{"formula": "YInN2", "sg": "No. 141", "xc": "PET-OMAD-S (machine-learned potential)", "arithmetic mean of the Voigt and Reuss shear moduli [GPa]": 93.83, "isotropic Young's modulus in the Voigt–Reuss–Hill (VRH) scheme [GPa]": 236.6, "C11 [GPa]": 267.1, "C12 [GPa]": 82.69, "C13 [GPa]": 120.8, "C33 [GPa]": 317.3}
{"formula": "Sn4CdPbS2Te4", "sg": "Cm", "xc": "PBEsol", "arithmetic mean of the Voigt and Reuss shear moduli [GPa]": 21.92, "isotropic Young's modulus in the Voigt–Reuss–Hill (VRH) scheme [GPa]": 57.17, "Poisson's ratio νH in the Hill approximation": 0.304, "longitudinal wave velocity of the polycrystalline aggregate [km/s]": 3.402, "polycrystalline transverse sound velocity [km/s]": 1.805}
{"formula": "In4Ga2P3As3", "sg": "No. 156", "xc": "LDA", "arithmetic mean of the Voigt and Reuss shear moduli [GPa]": 33.78, "isotropic Young's modulus in the Voigt–Reuss–Hill (VRH) scheme [GPa]": 86.87, "C11 [GPa]": 117.3, "C12 [GPa]": 45.58, "C13 [GPa]": 37.92, "C33 [GPa]": 131.8}
{"formula": "CsKCdO2", "sg": "No. 12", "xc": "MACE-MPA-0 (machine-learned potential)", "arithmetic mean of the Voigt and Reuss shear moduli [GPa]": 13.52, "isotropic Young's modulus in the Voigt–Reuss–Hill (VRH) scheme [GPa]": 33.70, "Poisson's ratio νH in the Hill approximation": 0.247, "longitudinal wave velocity of the polycrystalline aggregate [km/s]": 2.968, "polycrystalline transverse sound velocity [km/s]": 1.721, "θD from the mean sound velocity [K]": 199.9}
{"formula": "AlRh2Si", "sg": "No. 123", "xc": "MACE-MPA-0 (machine-learned potential)", "arithmetic mean of the Voigt and Reuss shear moduli [GPa]": 65.14, "isotropic Young's modulus in the Voigt–Reuss–Hill (VRH) scheme [GPa]": 177.3, "C11 [GPa]": 375.0, "C12 [GPa]": 144.6, "C13 [GPa]": 194.6, "C33 [GPa]": 200.5}
{"formula": "ordered Cd0.5Mg0.5S0.75Te0.25", "sg": "No. 160", "xc": "PBEsol", "arithmetic mean of the Voigt and Reuss shear moduli [GPa]": 16.29, "isotropic Young's modulus in the Voigt–Reuss–Hill (VRH) scheme [GPa]": 44.24, "C11 [GPa]": 79.53, "C12 [GPa]": 40.61, "C13 [GPa]": 35.40}
{"formula": "ordered Hf0.25Zr0.5Ti0.25N", "sg": "No. 187", "xc": "PET-MAD-S 1.6 (machine-learned potential)", "arithmetic mean of the Voigt and Reuss shear moduli [GPa]": 174.2, "isotropic Young's modulus in the Voigt–Reuss–Hill (VRH) scheme [GPa]": 418.9, "C11 [GPa]": 478.8, "C12 [GPa]": 104.9, "C13 [GPa]": 99.38, "C33 [GPa]": 551.6}
{"formula": "TaW2Mo2", "sg": "No. 139", "xc": "MACE-MPA-0 (machine-learned potential)", "arithmetic mean of the Voigt and Reuss shear moduli [GPa]": 121.7, "isotropic Young's modulus in the Voigt–Reuss–Hill (VRH) scheme [GPa]": 325.2, "C11 [GPa]": 543.6, "C12 [GPa]": 224.9, "C13 [GPa]": 222.2, "C33 [GPa]": 545.2}